At the r2SCAN level, UCN (C2/m) shows a volumetric mass density of 10.94 g cm⁻³, an energy relative to competing phases of 81 meV atom⁻¹, a cohesive energy E_c of 6.89 eV atom⁻¹ and an electronic DOS g(E_F) of 0.49 per eV per atom.
According to r2SCAN, ScCoSi (Pnma) has a volumetric mass density of 5.04 g cm⁻³, an energy relative to competing phases of -59 meV atom⁻¹, a cohesive energy E_c of 5.26 eV atom⁻¹ and an electronic DOS g(E_F) of 0.33 per eV per atom.
According to r²SCAN+U, LiNiF4 (P1) has a volumetric mass density of 3.98 g cm⁻³ and an energy relative to competing phases of 41 meV atom⁻¹.
At the r2SCAN level, Mn2S6O21 (R3) shows a volumetric mass density of 2.38 g cm⁻³, an energy relative to competing phases of 20 meV atom⁻¹ and a cohesive energy E_c of 4.27 eV atom⁻¹.
According to r²SCAN+U, BaYCuFeO5 (P4mm) has a volumetric mass density of 6.10 g cm⁻³ and an energy relative to competing phases of -14 meV atom⁻¹.
According to r²SCAN+rVV10, NaLi2Zn3P3 (R3m) has a volumetric mass density of 3.81 g cm⁻³, an energy relative to competing phases of 100 meV atom⁻¹ and a cohesive energy E_c of 2.74 eV atom⁻¹.
At the r²SCAN+rVV10 level, Cs4SnCl6 (R-3c) shows a volumetric mass density of 3.56 g cm⁻³, an energy relative to competing phases of 10 meV atom⁻¹ and a cohesive energy E_c of 3.36 eV atom⁻¹.
According to r2SCAN, TiV2H6 (I4/mmm) has a volumetric mass density of 4.47 g cm⁻³, an energy relative to competing phases of 24 meV atom⁻¹, a cohesive energy E_c of 3.46 eV atom⁻¹ and an electronic DOS g(E_F) of 0.34 per eV per atom.